When monoclinic KAlBi intermetallic (P2$_1$/c) is calculated with DFT (r2SCAN), the density is 4.34 g/cm³, the energy above competing phases is 93 meV/atom and the cohesive energy is 2.51 eV/atom.

We ran r²SCAN+rVV10 on trigonal LaMg$_2$MnGaP$_4$ (P3m1) and found that its computed band gap is 0.00 eV.

When orthorhombic scandium gallium boride (Sc$_2$GaB$_2$) (Pmm2) is calculated with DFT (r2SCAN), the net moment is 0.00 μB/atom.

When cubic ytterbium silicide (Yb$_2$Si) (Fm-3m) is calculated with DFT (r2SCAN) (remark: the magnetic order is undecided), the largest atomic moment is 0.13 μB, the magnetisation is 0.03 T and the lead of parallel spins over the best other order is 1 meV per magnetic atom.

When orthorhombic sodium cadmium gold sulfide (NaCd$_2$AuS$_4$) (Cmmm) is calculated with r²SCANh, the energy of formation is -0.60 eV/atom.

When Cu2MoO6 (P42/mnm) is calculated with DFT (r2SCAN), the computed least direct gap is 0.60 eV.

When monoclinic copper molybdenum oxide (Cu$_3$Mo$_2$O$_{10}$) (P2$_1$/c) is calculated with r²SCAN+U, the volume is 13.8 Å³/atom.

When the (001) surface of Th2COTe (I-4m2) (another cut) is calculated with r²SCAN+rVV10 (remark: may be polar), the surface energy is 1.64 J/m2.